* wurtzite aluminium nitride, O_N–Mg_Al pair, charge +1, spin 1/2, about Cs symmetry, nucleus: Mg with 3 N at 1.98 to 2.21 Å and 1 O at 2.02 Å, part of the defect, 2.21 Å from the atom with the most spin: PBEsol on HSE06 geometries (remark: the sign means little, as η is near 1) ²⁵Mg NQCC -14.2 MHz
* α-gallium mononitride, Mg_Ga–Mg_Ga pair, charge -1, spin 1/2, about Cs symmetry, nucleus: Mg with 4 N at 2.00 to 2.14 Å, part of the defect, 2.14 Å from the atom with the most spin: HSE06 ²⁵Mg NQCC 14.5 MHz, asymmetry parameter of the electric-field-gradient (EFG) tensor 0.23, Voronoi spin population of the atom 0.018 electrons, PAW-sphere s spin population of the atom -0.002 electrons, integrated p spin density inside the atomic PAW sphere 0.005 electrons, atomic d spin population ρd (PAW sphere) 0.004 electrons
* MgO (magnesium monoxide) [Fm3̄m], Ag_Mg, charge +2, spin 1/2, about D4h symmetry, nucleus: Mg with 6 O at 2.05 to 2.17 Å, 3.03 Å from the atom with the most spin, mean of 8 alike: r2SCAN on HSE06 geometries (remark: the sign means little, as η is near 1) ²⁵Mg NQCC -2.06 MHz
* monoclinic hafnium(IV) oxide, Cuᵢ–Mg_Hf pair, charge +2, spin 1/2, about C1 symmetry, nucleus: Mg with 7 O at 2.02 to 2.44 Å and 1 Cu at 2.49 Å, part of the defect, 2.15 Å from the atom with the most spin: PBEsol on HSE06 geometries ²⁵Mg NQCC 4.94 MHz, Voronoi spin population of the atom -0.001 electrons